trigonal Ba21Al40 (P31m, no. 157)
functional: r²SCAN
nearest neighbours (Al–Al): 2.64 Å
nearest neighbours (Ba–Al): 3.48 Å

hexagonal BaSr2Al5 (P6_3/mmc, no. 194)
functional: r²SCAN
colour CIELAB (L*): 78
colour CIELAB (a*): 0.00
colour CIELAB (b*): 3
colour CIELAB (C*): 3

rhombohedral Rb2USb3O12 (R-3m, no. 166)
functional: r²SCAN
volume: 16 Å³/atom

monoclinic Hf2Ti4Sn3C3 (C2/c, no. 15)
functional: r²SCAN
formation energy: -0.8 eV/atom

tetragonal SrAg2Ga2 (P4/nmm, no. 129)
functional: r²SCAN
interband ε2 (3 eV): 4.0
interband ε2 (5 eV): 4.4

orthorhombic La3Sn2Ge2 (Immm, no. 71)
functional: r²SCAN
states at Fermi level with spin-orbit coupling: 0.46 per eV per atom

cubic La4CoCd (F-43m, no. 216)
functional: r²SCAN
field gradient Vzz (Co): 4.79 ×10²¹ V/m²
field gradient's asymmetry (Co): 0.00
quadrupole coupling size (Co): 48.6 MHz
highest NQR line (Co): 10.4 MHz
field gradient Vzz (Cd): 0.05 ×10²¹ V/m²
field gradient's asymmetry (Cd): 0.00

tetragonal MnCu4Au5 (P4/mmm, no. 123)
functional: r²SCAN
volume: 15 Å³/atom

monoclinic HgPdSe2 (C2/m, no. 12)
functional: r2SCAN+rVV10
volume: 23 Å³/atom

K3GaS3 (P21/c)
functional: r2SCAN+rVV10
electron effective mass: 0.36 m_e

hexagonal Sr2Sn3Bi3 (P-62m, no. 189)
functional: r2SCAN+rVV10
resistivity times mean free path along worst axis: 54.7 ×10⁻¹⁶ Ω m²

Mg2CoBr6 (P-31m)
functional: r2SCAN+U+rVV10
mean Bader basin volume (Mg): 5.8 Å³
mean Bader basin volume (Co): 11.6 Å³
mean Bader basin volume (Br): 35.0 Å³

triclinic MgTi8O16 (P1, no. 1)
functional: r2SCAN+U shifted to the HSE06 gap
refractive index at long wavelengths: 2.46
electronic permittivity: 6.07
refractive index at 589 nm: 2.01
birefringence at long wavelengths: 0.207
birefringence at 589 nm: 0.261
onset of direct absorption at 1 per μm: 1.30 eV

MgNiSn (P4/nmm)
functional: r²SCAN
states at the Fermi level per eV per atom of its element (Ni 3d): 0.71
states at the Fermi level per eV per atom of its element (Sn 5s): 0.050
states at the Fermi level per eV per atom of its element (Sn 5p): 0.70

LaCr2P2 (I4/mmm)
functional: r²SCAN
magnetic moment: 0.0 μB/atom

monoclinic Ca4BiAsBr2 (P2/m, no. 10)
functional: r2SCAN+rVV10
mean Bader charge (Ca): 1.45 e
mean Bader charge (Bi): -1.92 e
mean Bader charge (As): -2.04 e
mean Bader charge (Br): -0.91 e